Cs2LiAgBr2Cl2 (Pmm2) by rVV10 → mean electron mass 0.36 m_e
Cd<sub>2</sub>OSe (No. 122) by GGA-PBEsol → elastic constant C44 25.92 GPa, Poisson's ratio (Hill average) 0.407, longitudinal speed of sound in a polycrystal 3.893 km/s, transverse speed of sound in a polycrystal 1.542 km/s, elastic Debye temperature 187.5 K
Cs<sub>2</sub>PoBr<sub>6</sub> (No. 225), substitutional Al impurity at the Po site, 1 in 4 by r²SCAN → lattice constant a 11.06 Å, mean distance from the doped site to its 6 nearest neighbours 2.503 Å, change in volume per atom -2.468 %
Hf<sub>2</sub>Ti<sub>2</sub>Cr<sub>3</sub>N<sub>7</sub> (No. 160), substitutional As impurity at the N site (site 6 of 7), 4.76% As by GGA-PBEsol (remark: doubtful) → lattice constant a 3.079 Å, lattice constant c 51.07 Å, mean distance from the doped site to its 6 nearest neighbours 2.519 Å, change in volume per atom 4.274 %
B20 NiSi, substitutional Bi impurity at the Ni site, 1 in 16 by HSE (remark: doubtful: the average over energy may be far from the value at the Fermi level itself, and can even change the other way) → density of states within about 0.4 eV of the Fermi level 0.284 states/eV per atom
TiTaWAl (No. 216), substitutional Zr impurity at the Ti site, 1 in 8 by r²SCAN → lattice constant a 6.421 Å, mean distance from the doped site to its 8 nearest neighbours 2.833 Å, change in volume per atom 1.161 %
Sb<sub>6</sub>Se<sub>2</sub>Te<sub>7</sub> (No. 8), free-standing 2D crystal, 2 layers by r²SCAN+D3(BJ) (remark: doubtful) → electron affinity 4.23 eV
BaCo2P4 (I4/mmm), Cu substituting for Co, 1 in 8 by WC (remark: doubtful: it includes the strain energy of another functional's geometry) → substitution energy 0.89 eV
NiRhAl<sub>4</sub> (No. 123) by MACE-MPA-0 (machine-learned potential) → volume 16.1 Å³/atom
Rh<sub>6</sub>Zn<sub>5</sub>B(0 0 1) slab (No. 71), 12.2 Å film by GGA-PBEsol → work function 4.76 eV
Y<sub>6</sub>C<sub>2</sub>NTe<sub>3</sub> (No. 12) by GGA-PBEsol → energy of formation -1.14 eV/atom
PdAuCu<sub>4</sub>Al<sub>6</sub> (No. 139) by r²SCAN → energy of formation -0.32 eV/atom